crystal & space group & theory & hole effective mass (harmonic mean over directions) [m₀] \\
\hline
SnHfSi2O8 & I-4m2, No. 119 & DFT (PBE) & 2.238 \\